Within r2SCAN on r2SCAN+rVV10 geometries, a C atom (bonded to O and 2 C) of intact adsorbed acetylacetone (enol) on surface-hydroxylated m-HfO₂(1̄11) (2.3 OH_t and 2.3 OH_br per nm²) (coverage 0.76 per nm²) (remark: at best metastable, as a reacted form is lower; a bond of the surface opens) is found to have a ground-state Bader charge of C of 0.49 e, a Bader charge on C in the core-hole state, including the charge of the hole of -0.56 e and an increase in the adsorbate's Bader electron population with the core hole (an overestimate of the charge transfer) of 0.23.
A carbon divacancy in 4H-SiC (4H polytype, charge -2, on the C site with 4 Si at 1.89 Å, atom: C with 4 Si at 1.85 to 2.25 Å, 3.0 Å from the defect) was studied in DFT-r2SCAN (remark: the vacancy's electrons may be shared out unevenly), where its ground-state Bader charge of C equals -2.56 e and its shift in the QTAIM atomic charge of C from its value in the defect-free crystal equals 0.17 e.
A C atom (in C8H13Pt; bonded to 3 H and Pt, and to 2 Mo of the surface) of the adsorbed product of the step Pt(MeCp)Me3 → Pt(MeCp)Me2* + Me* on clean Mo(110) surface (coverage 0.89 per nm²) was studied in r2SCAN on r2SCAN+rVV10 geometries (remark: the product may have lower forms), where its ground-state Bader charge of C equals -0.33 e, its Bader charge on C in the core-hole state, including the charge of the hole equals -1.11 e and its increase in the adsorbate's Bader electron population with the core hole (an overestimate of the charge transfer) equals 0.68.
A C atom (bonded to 2 H and 2 C; one of 2 alike) of intact adsorbed trimethyl(pyrrolidino)silane on clean Ru(0001) surface (coverage 0.99 per nm²) was studied in r2SCAN on r2SCAN+rVV10 geometries (remark: the hole is probably overscreened in this small cell), where its Bader charge on C in the core-hole state, including the charge of the hole equals -1.09 e and its increase in the adsorbate's Bader electron population with the core hole (an overestimate of the charge transfer) equals 0.43.